{"compound": "Pd2Ca4N", "space_group": "I4/mmm, No. 139", "system": "(100)-oriented surface, film thickness 9.3 Å", "method": "rev-vdW-DF2", "work function [eV]": 2.93}
{"compound": "Cu2MgSiS2Se2", "space_group": "Fmm2, No. 42", "system": "(110)-oriented surface, film thickness 13.8 Å", "method": "GGA-PBEsol", "surface energy [J/m²]": 0.66}
{"compound": "Zn3Mg2Se3Te2", "space_group": "Cm, No. 8", "system": "neutral zinc monovacancy (V_Zn) (site 3 of 3), 30-atom supercell", "method": "HSE", "theoretical widest gap near the Fermi level [eV]": 2.303, "largest spin moment on one atom [μB]": 0.012}
{"compound": "Sn2GeCl8", "space_group": "P21/c, No. 14", "method": "LDA", "remark": "doubtful: it includes the strain energy of another functional's geometry", "energy of mixing from Sn3Cl8 and Ge3Cl8 in the P21/c structure [meV/atom]": 5.659}
{"compound": "Al2Ga3NP4", "space_group": "Cm, No. 8", "system": "(010)-oriented surface, film thickness 7.5 Å", "method": "HISS", "theoretical band gap [eV]": 2.60}
{"compound": "Te2SeSO8", "space_group": "Cm, No. 8", "method": "r²SCAN+D3(BJ)", "theoretical band gap [eV]": 3.26}
{"compound": "KCdCl3", "space_group": "Imma", "system": "Zn substituting for Cd, 1 in 6", "method": "PET-OMat-S (machine-learned potential)", "substitution energy [eV]": -0.02}
{"compound": "Pd2Pt4V", "space_group": "C2/m, No. 12", "system": "(110)-oriented surface, film thickness 7.0 Å", "method": "r²SCAN", "surface energy [J/m²]": 1.90}
{"compound": "AlNiTi2", "space_group": "I4/mmm, No. 139", "system": "neutral aluminum-on-nickel antisite (Al_Ni), 32-atom supercell", "method": "r²SCAN", "density of states within about 0.4 eV of the Fermi level [states/eV per atom]": 0.978}
{"compound": "Ru6Nb2B", "space_group": "Fm-3m, No. 225", "system": "(111)-oriented surface, film thickness 18.2 Å", "method": "HSE12", "theoretical band gap [eV]": 0.00}
{"compound": "Hf3Ti2Se8Te2", "system": "S substituting for Se (site 1 of 8) in a sheet, 1 in 16", "method": "HSE", "theoretical gap between filled and empty levels [eV]": 0.142}
{"compound": "Ti6C2NO3", "space_group": "C2/m, No. 12", "system": "neutral titanium monovacancy (V_Ti) (site 2 of 2), relative to the pure elements, supercell of 36 atoms", "method": "LDA", "remark": "doubtful: it includes the strain energy of another functional's geometry", "formation energy [eV]": 3.44}
{"compound": "TiAgScSeS3", "space_group": "C2/m, No. 12", "method": "r²SCAN", "density [g/cm³]": 4.188, "mean distance to the nearest neighbour [Å]": 2.490, "lattice constant a [Å]": 12.80, "lattice constant b [Å]": 7.676, "lattice constant c [Å]": 7.331, "β of the conventional cell [°]": 124.2}
{"compound": "Sc4RuCo", "space_group": "I422", "system": "(100) surface, 9.4 Å film", "method": "r²SCAN", "mean distance to the nearest neighbour [Å]": 2.471, "distance between the film's outermost nuclei [Å]": 8.158, "shortest distance between two atoms [Å]": 2.390}
{"compound": "ordered PbSe0.6Te0.4", "space_group": "Immm, No. 71", "system": "(010)-oriented surface, film thickness 6.3 Å", "method": "HISS+SOC", "theoretical smallest direct gap [eV]": 0.960}
{"compound": "CdK2CsF5", "space_group": "Immm, No. 71", "system": "neutral fluorine monovacancy (V_F) (next to 2 Cd), 36-atom supercell", "method": "r²SCAN", "largest shift of a host atom [Å]": 0.216}